Compound & Space group & System & Method & Remark & Energy of the pair relative to the two isolated defects [eV] \\
\hline
Sr6Au9Ag3Al10Cd2 & P2 & far pair & DFT-PBEsol & doubtful: the reference from which the result counts may be unsound & 0.040 \\
Mo$_{3}$Zr$_{9}$Hf$_{3}$C$_{13}$F$_{2}$ & P1 & near pair & DFT (r2SCAN) & doubtful: the cell, or its vacuum, may be too small for this result & 1.540 \\
Au8Cu7Mo & I4/mmm & middle pair & hybrid DFT (HSE06) & doubtful: it includes the strain energy of another functional's geometry & -1.889 \\
TaIr$_{8}$Al$_{27}$ intermetallic & Cm & near pair & r²SCAN+SOC & doubtful: it includes the strain energy of another functional's geometry & -0.001 \\
Ti$_{4}$TaW$_{13}$ intermetallic & Cm & intermediate pair & hybrid DFT (HSE06) & doubtful: it includes the strain energy of another functional's geometry & 0.058 \\
Zn$_{4}$NiP$_{7}$ (zinc nickel phosphide) & P1 & intermediate pair & hybrid DFT (HSE06) & doubtful: it includes the strain energy of another functional's geometry & -1.055 \\
Tl$_{6}$Na$_{2}$TeBr$_{7}$ & Imm2 & near pair & DFT-PBEsol & doubtful & -0.398 \\
Ca$_{3}$Cs$_{3}$SeI$_{8}$ & Cm & pair in the far arrangement & DFT (r2SCAN) & doubtful: the reference from which the result counts may be unsound & -0.037 \\
TaTi$_{7}$Ru$_{6}$Cu$_{2}$ intermetallic & Pmmm & intermediate pair & hybrid DFT (HSE06) & doubtful: it includes the strain energy of another functional's geometry & -0.015 \\
Ni$_{3}$Co$_{3}$La$_{3}$As$_{5}$P & P1 & intermediate pair & hybrid DFT (HSE06) & doubtful: it includes the strain energy of another functional's geometry & 0.229 \\
In$_{8}$MgSe$_{7}$ (indium magnesium selenide) & Cm & intermediate pair & MACE-MPA-0 (machine-learned potential) & doubtful: it includes the strain energy of another functional's geometry & -0.373 \\
Nb$_{2}$Gd$_{2}$PO$_{7}$ & P1 & pair in the far arrangement & hybrid DFT (HSE06) & doubtful: it includes the strain energy of another functional's geometry & -2.038 \\